According to r2SCAN, of the electrons alone, at long wavelengths, NaAlS2O8 (#147) has a real part of the refractive index of 1.555 and a double refraction of 0.003.
According to PBEsol with the coupling to phonons, Nb3Si2 (#127) has an electronic heat capacity coefficient γel of 14.53 mJ/(mol K²).